| compound | symmetry | system | method | remark | result |
|---|---|---|---|---|---|
| Pt$_{12}$ZnAl$_{3}$ | No. 123 | - | PBE | - | average volume per atom 15.1 A^3/atom |
| HfTaN$_{2}$ | No. 12 | - | PBEsol | - | DOS near E$_{F}$ (about ±0.4 eV) 0.324 states/eV per atom |
| WMoS$_{4}$ | No. 160 | +1% biaxial strain in the (0001) plane | LDA | - | hole eff. mass (directional harmonic avg.) 0.605 m0 |
| HfWO$_{5}$ | No. 107 | - | PBEsol | without LO-TO splitting | highest optical phonon frequency at Γ 1025 cm^-1 |
| Pd2NdSi2 | #139 | +2.4% biaxial strain in the (001) plane | PBEsol | - | average in-plane stress (σ$_{xx}$ + σ$_{yy}$)/2 (tensile > 0) 3.175 GPa |
| tetragonal perovskite PbTiO$_{3}$ | - | -1% biaxial strain in the (001) plane | PBEsol | - | elastic strain energy 0.565 meV atom⁻¹; average in-plane stress (σ$_{xx}$ + σ$_{yy}$)/2 (tensile > 0) -0.941 GPa |
| ScNaSn | F-43m | - | PBE | - | min. optical phonon freq. at Γ (imag. as negative) 103.8 cm^-1 |
| PbBi$_{6}$S$_{10}$ | No. 166 | - | PBE+D3(BJ) | - | hole eff. mass (directional harmonic avg.) 0.354 m0 |